First-principles data

Crystal, Symmetry, Theory, Volume [Å³ per atom]
MnAsTe, P2_1/c, r2SCAN, 24